First-principles data

single missing O atom in a stack of amorphous HfO2 between two TiN(111) electrodes with 5.2 further O atoms per nm² (in a-HfO2, 5.5 Å from the outermost atomic plane of the electrode at interface 1, coordinated by 4 Hf, 8.6×10¹³ cm⁻²) was studied in LAK (remark: one site in one model; includes a wider rearrangement of the stack; not checked against measurements), where its formation energy at the electrode's Fermi level (against O2 molecules) equals 5.28 eV, its scavenging energy to move this site's O into the electrode (negative if favourable) (between the electrode's inner atoms) equals 6.66 eV, its scavenging energy to move this site's O into the electrode (negative if favourable) (in a vacancy of N that the electrode already has) equals 0.49 eV and its energy to move this site's O to the nearer interface (negative if favourable) equals -0.65 eV.